DFT results

ωB97X-D3(BJ) run on transition state of the gas-phase protolysis Si(CH3)3(N(CH3)2) + PH3 → CH3Si(CH3)2PH2 + HN(CH3)2, on the singlet surface finished: length of the forming H–N bond = 1.05 Å, Mayer bond order of the developing hydrogen–nitrogen bond = 0.78
ωB97X-D3(BJ) run on the transition state of the gas-phase reaction MoCp2 + SiH3NHSiH3 → MoH(N(SiH3)2)Cp2, triplet path; second reactant: a molecular model of an imide bridge; surface modeled: silicon nitride finished: length of the breaking H–N bond = 1.68 Å, breaking-bond H-N MBO = 0.10, length of the forming Mo–H bond = 1.68 Å, Mayer bond order of the developing molybdenum–hydrogen bond = 0.68, length of the forming Mo–N bond = 2.82 Å, Mayer bond order of the developing molybdenum–nitrogen bond = 0.23